hexagonal ordered LaBr1.5Cl1.5 [P-6, no. 174], superlattice, 1/1 stacking; PBEsol (remark: doubtful); CBM effective mass: 3.40 mₑ
Au [Fm-3m]; LDA; direction-averaged Drude plasma frequency: 8.931 eV; (ρλ)_avg over directions: 8.340 10⁻¹⁶ Ω m² [observed: plasma energy 9.06 eV (Drude fit to measured dielectric function)]
A-type Y2O3 [P-3m1]; r2SCAN; CBM effective mass: 0.78 mₑ
gallium selenide, two-dimensional crystal, parallel bilayer, Se-on-Se stacking; HSE06; E_vac − E_CBM: 3.40 eV
monoclinic WNbGeSi3 [Cm, no. 8]; PBEsol; DOS within ~0.4 eV of E_F: 0.260 states/eV per atom
trigonal ordered Mg0.5Zn0.5S [P3m1, no. 156]; LDA; formation energy: -1.16 eV atom⁻¹
orthorhombic MoTaTi [Imma, no. 74]; PBEsol; DOS within ~0.4 eV of E_F: 0.784 states/eV per atom
InGaTe2, sheet, two layers, turned 180°, Te over Te; PBE+D3(BJ); calculated direct gap E_g,dir: 1.172 eV
InAuSe2, two-dimensional crystal, 180°-twisted bilayer, Au-on-Se stacking; PBE+D3 (remark: doubtful); workfunction: 4.20 eV
BiSbTe3, two-dimensional crystal; HSE06@PBE (remark: doubtful); E_vac − E_CBM: 4.06 eV
trigonal CrNbTiN3 [P-3m1, no. 164]; PBEsol; formation energy: -1.23 eV atom⁻¹
monoclinic tin tetrachloride [P2/c, no. 13]; r2SCAN (remark: doubtful: it includes the strain energy of another functional's geometry); formation energy: -1.10 eV atom⁻¹